Computed values

We ran r²SCAN on interstitial Al in Sc3GeN2 in P63/mmc and found that its voltage for one added Al atom is -0.52 V, its volume that one added Al atom takes up is 15.1 Å³ and its change of the cell's net moment with one Al atom added is 0.00 μB.
When the aluminum interstitial (Al_{i}) in Rh2As in Pnma, No. 62 is calculated with r²SCAN, the voltage for one added Al atom is -0.30 V, the volume that one added Al atom takes up is 34.4 Å³ and the change of the cell's net moment with one Al atom added is 0.00 μB.
We ran r²SCAN on the aluminum interstitial (Al_{i}) in beta-Mg2SiO4 (remark: with one Si atom pushed out of its site, may include the filling of a band) and found that its voltage for one added Al atom is -2.06 V.
We ran r²SCAN on interstitial Al in MgSnN2 in Pna21 (remark: may include the filling of a band) and found that its voltage for one added Al atom is -1.02 V.
When the aluminum interstitial (Al_{i}) in Y2Ru2O7 pyrochlore is calculated with r²SCAN, the voltage for one added Al atom is 0.54 V, the volume that one added Al atom takes up is 9.8 Å³ and the change of the cell's net moment with one Al atom added is 1 μB.
When the aluminum interstitial (Al_{i}) in Ni7Pt3 in Pmm2, No. 25 is calculated with r²SCAN (remark: with one Pt atom pushed out of its site), the voltage for one added Al atom is -0.32 V and the volume that one added Al atom takes up is 20.8 Å³.
When interstitial Al in PtB in R-3m is calculated with r²SCAN, the voltage for one added Al atom is -0.01 V, the volume that one added Al atom takes up is 21.7 Å³ and the change of the cell's net moment with one Al atom added is 0.00 μB.
We ran r²SCAN on the aluminum interstitial (Al_{i}) in Co3Ni in P63/mmc, No. 194 (remark: with one Co atom pushed out of its site, sensitive to the k-mesh) and found that its voltage for one added Al atom is -1.15 V.
When interstitial Al in MoNiP2 in P63/mmc is calculated with r²SCAN (remark: with one Ni atom pushed out of its site), the voltage for one added Al atom is -0.67 V and the volume that one added Al atom takes up is 19.5 Å³.
When the aluminum interstitial (Al_{i}) in NiCu15 in P-6m2, No. 187 is calculated with r²SCAN (remark: with one Cu atom pushed out of its site), the voltage for one added Al atom is -0.77 V and the volume that one added Al atom takes up is 24.3 Å³.
When the aluminum interstitial (Al_{i}) in PbO2 in Pnma, No. 62 is calculated with r²SCAN, the voltage for one added Al atom is 2.26 V, the volume that one added Al atom takes up is 45.1 Å³ and the change of the cell's net moment with one Al atom added is 0.00 μB.
When interstitial Al in Ni3B in Pnma is calculated with r²SCAN (remark: with one B atom pushed out of its site), the voltage for one added Al atom is -0.40 V and the volume that one added Al atom takes up is 16.3 Å³.
We ran r²SCAN on the aluminum interstitial (Al_{i}) in cubic Zn3N2 (remark: with one Zn atom pushed out of its site, may include the filling of a band) and found that its voltage for one added Al atom is -0.62 V.
When interstitial Al in Zr3GaC in Cmcm is calculated with r²SCAN (remark: with one Ga atom pushed out of its site), the voltage for one added Al atom is -0.91 V and the volume that one added Al atom takes up is 21.9 Å³.
We ran r²SCAN on interstitial Al in Ti3ZnN in Cmcm (remark: with one Zn atom pushed out of its site) and found that its voltage for one added Al atom is -0.74 V and its volume that one added Al atom takes up is 20.0 Å³.